Calculated properties

CsLaSeTe (R3m)
functional: SevenNet-0 (machine-learned potential)
Voigt–Reuss–Hill shear modulus: 13.06 GPa
E_Hill: 33.55 GPa
elastic constant C11: 44.36 GPa
elastic constant C12: 17.74 GPa
elastic constant C13: 16.52 GPa
elastic constant C33: 43.11 GPa

Ir3GaB (R-3m)
functional: MACE-MPA-0 (machine-learned potential)
Voigt–Reuss–Hill shear modulus: 83.00 GPa
E_Hill: 220.2 GPa
elastic constant C11: 395.3 GPa
elastic constant C12: 188.5 GPa
elastic constant C13: 113.0 GPa
elastic constant C33: 318.0 GPa

famatinite-type In3GaAs4
functional: r2SCAN meta-GGA
Voigt–Reuss–Hill shear modulus: 32.58 GPa
E_Hill: 82.97 GPa
elastic constant C11: 90.23 GPa
elastic constant C12: 46.57 GPa
elastic constant C13: 46.69 GPa

Fe4Co3Ni (I4/mmm)
functional: MACE-MPA-0 (machine-learned potential)
Voigt–Reuss–Hill shear modulus: 87.50 GPa
E_Hill: 228.5 GPa
elastic constant C11: 351.9 GPa
elastic constant C12: 71.90 GPa
elastic constant C13: 166.6 GPa
elastic constant C33: 250.3 GPa

Al6N5As (R3)
functional: r2SCAN meta-GGA
Voigt–Reuss–Hill shear modulus: 99.62 GPa
E_Hill: 249.8 GPa
elastic constant C11: 322.1 GPa
elastic constant C12: 116.7 GPa
elastic constant C13: 84.74 GPa

Ca3RuO6 (C2/m)
functional: MACE-MPA-0 (machine-learned potential)
Voigt–Reuss–Hill shear modulus: 39.16 GPa
E_Hill: 104.9 GPa
Poisson's ratio from the Hill-averaged bulk and shear moduli: 0.339
longitudinal wave speed c_L in a polycrystal: 6.399 km s⁻¹
isotropic aggregate V_S: 3.157 km s⁻¹
Debye temperature Θ_D from the average sound velocity: 444.1 K

La2Ir3CuAl4 (P-4m2)
functional: PET-OMat-S (machine-learned potential)
Voigt–Reuss–Hill shear modulus: 12.03 GPa
E_Hill: 34.84 GPa
elastic constant C11: 140.6 GPa
elastic constant C12: 84.25 GPa
elastic constant C13: 108.3 GPa
elastic constant C33: 141.1 GPa

Hf3Ru4Zn (R-3m)
functional: PET-OMat-S (machine-learned potential)
Voigt–Reuss–Hill shear modulus: 78.32 GPa
E_Hill: 206.3 GPa
elastic constant C11: 294.0 GPa
elastic constant C12: 133.0 GPa
elastic constant C13: 135.9 GPa
elastic constant C33: 293.2 GPa

Rh2NiCuAl4 (Amm2)
functional: PET-OMat-S (machine-learned potential)
Voigt–Reuss–Hill shear modulus: 67.06 GPa
E_Hill: 176.5 GPa
Poisson's ratio from the Hill-averaged bulk and shear moduli: 0.316
longitudinal wave speed c_L in a polycrystal: 6.018 km s⁻¹
isotropic aggregate V_S: 3.121 km s⁻¹
Debye temperature Θ_D from the average sound velocity: 440.7 K

HfTi2Zn3 (P4/mmm)
functional: SOGGA11
Voigt–Reuss–Hill shear modulus: 42.13 GPa
E_Hill: 111.6 GPa
elastic constant C11: 125.3 GPa
elastic constant C12: 95.25 GPa
elastic constant C13: 97.36 GPa
elastic constant C33: 126.4 GPa

Fe3AlSiGe (P4/nmm)
functional: PET-OMat-S (machine-learned potential)
Voigt–Reuss–Hill shear modulus: 99.04 GPa
E_Hill: 254.3 GPa
ω_max(Γ) of the simulation cell: 373.4 cm-1
energy difference ΔE with respect to the P4/mmm ordered configuration: -1.618 meV per atom
Poisson's ratio from the Hill-averaged bulk and shear moduli: 0.284
longitudinal wave speed c_L in a polycrystal: 6.751 km s⁻¹

CdSnHg4Zn2Te8 (Cm)
functional: PET-OMat-S (machine-learned potential)
Voigt–Reuss–Hill shear modulus: 7.16 GPa
E_Hill: 19.47 GPa
Poisson's ratio from the Hill-averaged bulk and shear moduli: 0.359
longitudinal wave speed c_L in a polycrystal: 2.246 km s⁻¹
isotropic aggregate V_S: 1.054 km s⁻¹
Debye temperature Θ_D from the average sound velocity: 107.8 K